First-principles data

| compound | symmetry | case | method | remark | result |
|---|---|---|---|---|---|
| SnGeO₄ | #13 | (001) plane strained biaxially by +2% | DFT-PBEsol | doubtful | hole effective mass (harmonic mean over directions) 3.151 m_0 |
| Cs₂CuInBr₆ | #139 | (110) plane strained biaxially by -0.75% | DFT-PBE | - | hole effective mass (harmonic mean over directions) 0.952 m_0; energy relative to the unstrained structure 0.453 meV per atom; direction-averaged in-plane stress σip (positive for tension) -0.235 GPa |
| rock-salt CaO | Fm-3m | at 0.5 GPa | PW91 | - | hole effective mass (harmonic mean over directions) 0.869 m_0 |
| Cd3ZnTe2Se2 | Pm | - | DFT-PBEsol | - | hole effective mass (harmonic mean over directions) 0.142 m_0 |
| AlB₃N₄ | #44 | under 6 GPa pressure | PBE+D3(BJ) | doubtful | hole effective mass (harmonic mean over directions) 1.172 m_0 |
| CuAlAsCl | #160 | (0001) plane strained biaxially by -2.4% | PBEsol+U | - | hole effective mass (harmonic mean over directions) 0.292 m_0; energy relative to the unstrained structure 9.836 meV per atom; direction-averaged in-plane stress σip (positive for tension) -3.102 GPa |
| Pb₂HfTiO₆ | #123 | - | revPBE | doubtful | hole effective mass (harmonic mean over directions) 1.721 m_0 |
| SrZrO₃ | #62 | uniaxial [010] strain of -1% | DFT-PBEsol | doubtful | hole effective mass (harmonic mean over directions) 3.192 m_0 |